SevenNet-0 (machine-learned potential) predicts that cubic quadruple perovskite SrMn7O12 ((001)-plane biaxial strain: -3%, cell clamped out of plane) has an energy relative to the unstrained cell of 18.71 meV/atom and a mean in-plane stress, positive in tension of -10.22 GPa.
PET-OMAD-S (machine-learned potential) gives Ti4NiRh (P4/mmm, no. 123) ((001)-plane biaxial strain: -2%) an energy relative to the unstrained cell of 6.783 meV/atom and a mean in-plane stress, positive in tension of -3.507 GPa.
SevenNet-l3i5 (machine-learned potential) predicts that Pt3In2 (P63/mmc) (+5.4% shear strain between [0001] and [11-20]) has an energy relative to the unstrained cell of 4.632 meV/atom and a shear stress of 1.397 GPa.
GGA-PBEsol gives TaCo6Cu (P4/mmm, no. 123) ([001] axis strained by +3%, remaining dimensions unchanged) (remark: doubtful) an energy relative to the unstrained cell of 9.371 meV/atom.
r²SCAN predicts that Cu4P3S4 (P-1, no. 2) ((001)-plane biaxial strain: -2.4%) has an energy relative to the unstrained cell of 6.727 meV/atom and a mean in-plane stress, positive in tension of -2.451 GPa.
SevenNet-l3i5+D3(BJ) (machine-learned potential) gives Mg6SSeTe4 (P3m1) (+1.12% shear strain between [0001] and [11-20]) an energy relative to the unstrained cell of 0.131 meV/atom and a shear stress of 0.128 GPa.
GGA-PBEsol predicts that BaAs2O6 (C2/c, no. 15) (+1.5% [001] uniaxial strain) has an energy relative to the unstrained cell of 1.146 meV/atom and a uniaxial stress, positive in tension of 1.885 GPa.
PET-OMat-S (machine-learned potential) predicts that AuInGeSe2S2 (C2) (-1.6% uniaxial strain along [100]) has an energy relative to the unstrained cell of 1.372 meV/atom and a uniaxial stress, positive in tension of -1.115 GPa.
SevenNet-0 (machine-learned potential) predicts that Ca2HfTiO6 (I4/m, no. 87) (+2.4% [100] uniaxial strain) has an energy relative to the unstrained cell of 4.098 meV/atom and a uniaxial stress, positive in tension of 4.469 GPa.
SevenNet-l3i5 (machine-learned potential) predicts that Ni5Cu (P-6m2, no. 187) ((0001)-plane biaxial strain: +1.5%) has an energy relative to the unstrained cell of 5.170 meV/atom and a mean in-plane stress, positive in tension of 4.888 GPa.
HSE gives SnTe2 (Pa-3) (+1.5% biaxial strain in the (111) plane) an energy relative to the unstrained cell of 0.920 meV/atom and a mean in-plane stress, positive in tension of 0.296 GPa.
MACE-MPA-0 (machine-learned potential) predicts that cassiterite (SnO2) ((100)-plane biaxial strain: +3%, cell clamped out of plane) has an energy relative to the unstrained cell of 27.37 meV/atom and a mean in-plane stress, positive in tension of 10.93 GPa.
MACE-MPA-0 (machine-learned potential) predicts that GaAl3N2P2 (P3m1, no. 156) ((11-20)-plane biaxial strain: +0.75%) has an energy relative to the unstrained cell of 1.011 meV/atom and a mean in-plane stress, positive in tension of 1.380 GPa.
Tersoff (force field) predicts that SiGe (P-4m2) (+0.5% biaxial strain in the (100) plane) has an energy relative to the unstrained cell of 0.619 meV/atom and a mean in-plane stress, positive in tension of 0.927 GPa.
rev-vdW-DF2 predicts that ZrTiS4 (P2/m, no. 10) ((100)-plane biaxial strain: -3%) has an energy relative to the unstrained cell of 20.47 meV/atom and a mean in-plane stress, positive in tension of -5.379 GPa.
EAM (force field) predicts that TaMoNiAl (F-43m, no. 216) (+0.75% [001] uniaxial strain) has an energy relative to the unstrained cell of 0.097 meV/atom and a uniaxial stress, positive in tension of 0.264 GPa.